Task: estimate the HSE06+D3 result for ordered HfBr0.5Cl2.5 (Amm2).
Answer: theoretical smallest direct gap 1.10 eV and theoretical density 4.87 g/cm3

Q: What does the Bethe-Salpeter equation (on r²SCAN's bands) give for antiferrodistortive TiSrO3?
A: The BSE-calculated electron–hole binding energy of the lowest-lying spin-singlet exciton is 0.386 eV, the splitting between the lowest singlet and the first non-dark singlet is 336 meV and the exciton singlet–triplet splitting is 19.0 meV.

Q: What does HSE06 with spin-orbit coupling give for BaTlO2Br (C2/m)?
A: The offset of the lowest direct bandgap above the fundamental bandgap (HSE06 hybrid functional with spin–orbit interaction) is 0.35 eV and the Eg(HSE06) − Eg(HSE06+SOC) is 0.00 eV.

Q: What does r²SCAN+rVV10 give for H2SeO3 (P-1)?
A: The theoretical density is 3.14 g/cm3, the energy relative to competing phases is 12 meV per atom and the E_coh is 3.56 eV/atom.
As measured, H2SeO3 (P212121) has a density of 3004 kg/m³ (288 K).